When monoclinic C14H11BrO2S (P2_1) is calculated with r2SCAN+rVV10, the electrons per atom (filled shells, S 3p) is 3.7, the band centre from the valence band top (filled shells, S 3p) is -3.41 eV, the electrons per atom (filled shells, Br 4p) is 5.0 and the band centre from the valence band top (filled shells, Br 4p) is -2.80 eV.
We ran r2SCAN+rVV10 on orthorhombic La4BiNS2 (Cmcm) and found that its electrons per atom (filled shells, La 5d) is 1.8, its band centre from the Fermi level (filled shells, La 5d) is -2.84 eV, its electrons per atom (filled shells, La 4f) is 0.2, its band centre from the Fermi level (filled shells, La 4f) is -2.47 eV, its electrons per atom (filled shells, Bi 6s) is 1.6 and its band centre from the Fermi level (filled shells, Bi 6s) is -10.64 eV.
When rhombohedral PbNi2GeO6 (R3) is calculated with r2SCAN+U, the electrons per atom (filled shells, Ge 4s) is 0.6, the band centre from the valence band top (filled shells, Ge 4s) is -7.78 eV, the electrons per atom (filled shells, Ge 4p) is 0.9, the band centre from the valence band top (filled shells, Ge 4p) is -4.81 eV, the electrons per atom (filled shells, O 2p) is 5.0 and the band centre from the valence band top (filled shells, O 2p) is -3.06 eV.
When tetragonal Ca2CoGa4Ge2 (I4/mmm) is calculated with DFT-r2SCAN, the electrons per atom (filled shells, Co 3d) is 8.1, the band centre from the Fermi level (filled shells, Co 3d) is -1.46 eV, the electrons per atom (filled shells, Ga 4s) is 1.1, the band centre from the Fermi level (filled shells, Ga 4s) is -6.62 eV, the electrons per atom (filled shells, Ga 4p) is 2.1 and the band centre from the Fermi level (filled shells, Ga 4p) is -4.00 eV.
When orthorhombic ZrFeAl4 (Pmma) is calculated with DFT-r2SCAN, the electrons per atom (filled shells, Zr 4d) is 3.1, the band centre from the Fermi level (filled shells, Zr 4d) is -2.42 eV, the electrons per atom (filled shells, Fe 3d) is 7.2, the band centre from the Fermi level (filled shells, Fe 3d) is -2.00 eV, the electrons per atom (filled shells, Al 3p) is 2.2 and the band centre from the Fermi level (filled shells, Al 3p) is -4.01 eV.
We ran DFT-r2SCAN on tetragonal Li2Mg2PdAuGa2 (P-4m2) and found that its electrons per atom (filled shells, Pd 4d) is 9.5, its band centre from the Fermi level (filled shells, Pd 4d) is -3.50 eV, its electrons per atom (filled shells, Au 5d) is 9.7, its band centre from the Fermi level (filled shells, Au 5d) is -5.35 eV, its electrons per atom (filled shells, Ga 4s) is 1.4 and its band centre from the Fermi level (filled shells, Ga 4s) is -6.61 eV.
We ran DFT-r2SCAN on YPd2 (Cmcm) and found that its electrons per atom (filled shells, Y 4d) is 1.9, its band centre from the Fermi level (filled shells, Y 4d) is -2.67 eV, its electrons per atom (filled shells, Pd 4d) is 9.3 and its band centre from the Fermi level (filled shells, Pd 4d) is -2.94 eV.
We ran DFT-r2SCAN on tetragonal BaSr2Ca6 (P4_2/mnm) and found that its electrons per atom (filled shells, Ba 5p) is 6.0 and its band centre from the Fermi level (filled shells, Ba 5p) is -14.46 eV.
We ran r2SCAN+rVV10 on monoclinic Nb2NiSe4S2 (C2/m) and found that its electrons per atom (filled shells, Ni 3d) is 8.7, its band centre from the Fermi level (filled shells, Ni 3d) is -1.99 eV, its electrons per atom (filled shells, Nb 4d) is 4.0, its electrons per atom (filled shells, Se 4p) is 4.3, its band centre from the Fermi level (filled shells, Se 4p) is -3.01 eV and its electrons per atom (filled shells, S 3p) is 4.4.
We ran DFT-r2SCAN on hexagonal Cs2Mo3O9(SeO3) (P6_3) and found that its electrons per atom (filled shells, O 2p) is 4.8 and its band centre from the valence band top (filled shells, O 2p) is -2.33 eV.
When monoclinic Ba4Ge5Si2 (P2/m) is calculated with DFT-r2SCAN, the electrons per atom (filled shells, Si 3p) is 3.2 and the band centre from the Fermi level (filled shells, Si 3p) is -3.55 eV.
When tetragonal Mg2Pt4CuSi3 (P-4m2) is calculated with DFT-r2SCAN, the electrons per atom (filled shells, Pt 5d) is 9.1, the band centre from the Fermi level (filled shells, Pt 5d) is -4.55 eV, the electrons per atom (filled shells, Cu 3d) is 9.7, the band centre from the Fermi level (filled shells, Cu 3d) is -2.99 eV, the electrons per atom (filled shells, Si 3p) is 3.1 and the band centre from the Fermi level (filled shells, Si 3p) is -4.60 eV.
We ran r2SCAN+rVV10 on monoclinic TlCuPaTe4 (P2_1/m) and found that its electrons per atom (filled shells, Pa 5f) is 1.8, its band centre from the Fermi level (filled shells, Pa 5f) is -1.50 eV, its electrons per atom (filled shells, Te 5s) is 1.7, its band centre from the Fermi level (filled shells, Te 5s) is -11.35 eV, its electrons per atom (filled shells, Te 5p) is 4.2 and its band centre from the Fermi level (filled shells, Te 5p) is -2.91 eV.
When Ti2TaPd3 (Cmmm) is calculated with DFT-r2SCAN, the electrons per atom (filled shells, Ti 3d) is 2.8, the band centre from the Fermi level (filled shells, Ti 3d) is -1.74 eV, the electrons per atom (filled shells, Ta 5d) is 4.0, the band centre from the Fermi level (filled shells, Ta 5d) is -2.30 eV, the electrons per atom (filled shells, Pd 4d) is 9.2 and the band centre from the Fermi level (filled shells, Pd 4d) is -3.89 eV.
When Ca2RuZn6 (P-3m1) is calculated with DFT-r2SCAN, the electrons per atom (filled shells, Ru 4d) is 8.1, the band centre from the Fermi level (filled shells, Ru 4d) is -1.59 eV, the electrons per atom (filled shells, Zn 3d) is 10 and the band centre from the Fermi level (filled shells, Zn 3d) is -7.38 eV.
When tetragonal RbTl2CuBr5 (I4cm) is calculated with r2SCAN+U+rVV10, the electrons per atom (filled shells, Rb 4p) is 6.0, the band centre from the Fermi level (filled shells, Rb 4p) is -9.68 eV, the electrons per atom (filled shells, Tl 6s) is 1.9, the band centre from the Fermi level (filled shells, Tl 6s) is -3.58 eV, the electrons per atom (filled shells, Tl 6p) is 0.9 and the electrons per atom (filled shells, Cu 3d) is 9.6.
We ran r2SCAN+rVV10 on orthorhombic BaAgPuS3 (Cmcm) and found that its electrons per atom (filled shells, Ag 4d) is 9.7, its band centre from the valence band top (filled shells, Ag 4d) is -4.94 eV, its electrons per atom (filled shells, Ba 5p) is 6.0, its band centre from the valence band top (filled shells, Ba 5p) is -13.59 eV, its electrons per atom (filled shells, Pu 6d) is 2.2 and its electrons per atom (filled shells, Pu 5f) is 5.3.
We ran DFT-r2SCAN on trigonal RbK2GdV2O8 (P-3m1) and found that its electrons per atom (filled shells, Rb 4p) is 6.0, its band centre from the valence band top (filled shells, Rb 4p) is -8.51 eV, its electrons per atom (filled shells, K 3p) is 6.0, its band centre from the valence band top (filled shells, K 3p) is -11.51 eV, its electrons per atom (filled shells, Gd 5d) is 1.2 and its band centre from the valence band top (filled shells, Gd 5d) is -2.48 eV.
When Ca3Pt3Cu (Cmcm) is calculated with DFT-r2SCAN, the electrons per atom (filled shells, Pt 5d) is 9.4, the band centre from the Fermi level (filled shells, Pt 5d) is -3.08 eV, the electrons per atom (filled shells, Cu 3d) is 9.8 and the band centre from the Fermi level (filled shells, Cu 3d) is -2.54 eV.
We ran r2SCAN+rVV10 on monoclinic C13H12N2O2 (P2_1) and found that its electrons per atom (filled shells, C 2p) is 2.8, its band centre from the valence band top (filled shells, C 2p) is -5.03 eV, its electrons per atom (filled shells, H 1s) is 0.7, its band centre from the valence band top (filled shells, H 1s) is -6.08 eV, its electrons per atom (filled shells, O 2p) is 4.4 and its band centre from the valence band top (filled shells, O 2p) is -4.29 eV.
When trigonal CoGeIrO6 (P-31c) is calculated with r2SCAN+U, the electrons per atom (filled shells, Co 3d) is 7.1, the band centre from the valence band top (filled shells, Co 3d) is -2.94 eV, the electrons per atom (filled shells, Ge 4s) is 0.6, the band centre from the valence band top (filled shells, Ge 4s) is -8.04 eV, the electrons per atom (filled shells, Ge 4p) is 0.8 and the band centre from the valence band top (filled shells, Ge 4p) is -5.67 eV.
We ran DFT-r2SCAN on monoclinic Ti2Ga3Al4 (C2/m) and found that its electrons per atom (filled shells, Ti 3d) is 3.1, its band centre from the Fermi level (filled shells, Ti 3d) is -1.45 eV, its electrons per atom (filled shells, Ga 4s) is 1.1, its band centre from the Fermi level (filled shells, Ga 4s) is -6.18 eV, its electrons per atom (filled shells, Ga 4p) is 2.2 and its band centre from the Fermi level (filled shells, Ga 4p) is -3.79 eV.
We ran DFT-r2SCAN on orthorhombic SrCoZn (Imma) and found that its electrons per atom (filled shells, Co 3d) is 7.9, its band centre from the Fermi level (filled shells, Co 3d) is -1.84 eV, its electrons per atom (filled shells, Zn 3d) is 10 and its band centre from the Fermi level (filled shells, Zn 3d) is -7.29 eV.
When rhombohedral Ta2PtAl3 (R-3m) is calculated with DFT-r2SCAN, the electrons per atom (filled shells, Ta 5d) is 4.1, the band centre from the Fermi level (filled shells, Ta 5d) is -1.94 eV, the electrons per atom (filled shells, Pt 5d) is 8.9, the band centre from the Fermi level (filled shells, Pt 5d) is -4.64 eV, the electrons per atom (filled shells, Al 3p) is 2.4 and the band centre from the Fermi level (filled shells, Al 3p) is -4.07 eV.
When monoclinic Pd8InP2 (C2/m) is calculated with DFT-r2SCAN, the electrons per atom (filled shells, P 3p) is 3.4 and the band centre from the Fermi level (filled shells, P 3p) is -5.52 eV.
We ran r2SCAN+rVV10 on RbCmSiS4 (Pnma) and found that its electrons per atom (filled shells, S 3p) is 4.7 and its band centre from the valence band top (filled shells, S 3p) is -1.93 eV.
We ran DFT-r2SCAN on orthorhombic Sr5Si6 (Cmmm) and found that its electrons per atom (filled shells, Si 3p) is 3.5 and its band centre from the Fermi level (filled shells, Si 3p) is -2.98 eV.
When RuAl2 (I4/mmm) is calculated with DFT-r2SCAN, the electrons per atom (filled shells, Ru 4d) is 7.6, the band centre from the Fermi level (filled shells, Ru 4d) is -3.11 eV, the electrons per atom (filled shells, Al 3p) is 2.1 and the band centre from the Fermi level (filled shells, Al 3p) is -4.45 eV.
We ran DFT-r2SCAN on HfWZn4 (F-43m) and found that its electrons per atom (filled shells, Hf 5d) is 3.7, its band centre from the Fermi level (filled shells, Hf 5d) is -1.82 eV, its electrons per atom (filled shells, W 5d) is 5.5, its band centre from the Fermi level (filled shells, W 5d) is -1.31 eV, its electrons per atom (filled shells, Zn 3d) is 9.9 and its band centre from the Fermi level (filled shells, Zn 3d) is -7.41 eV.
We ran r2SCAN+rVV10 on monoclinic Au4Sb2Te3 (C2/m) and found that its electrons per atom (filled shells, Te 5s) is 1.9, its band centre from the Fermi level (filled shells, Te 5s) is -11.65 eV, its electrons per atom (filled shells, Te 5p) is 4.3 and its band centre from the Fermi level (filled shells, Te 5p) is -3.49 eV.
When Y2MnN3 (Immm) is calculated with DFT-r2SCAN, the electrons per atom (filled shells, Y 4d) is 1.5, the band centre from the valence band top (filled shells, Y 4d) is -2.63 eV, the electrons per atom (filled shells, Mn 3d) is 5.2, the band centre from the valence band top (filled shells, Mn 3d) is -3.24 eV, the electrons per atom (filled shells, N 2p) is 4.2 and the band centre from the valence band top (filled shells, N 2p) is -2.62 eV.
We ran DFT-r2SCAN on ScHfIn (I4mm) and found that its electrons per atom (filled shells, Sc 3d) is 1.8, its band centre from the Fermi level (filled shells, Sc 3d) is -1.29 eV, its electrons per atom (filled shells, Hf 5d) is 3.0, its band centre from the Fermi level (filled shells, Hf 5d) is -1.48 eV, its electrons per atom (filled shells, In 5s) is 1.2 and its band centre from the Fermi level (filled shells, In 5s) is -6.08 eV.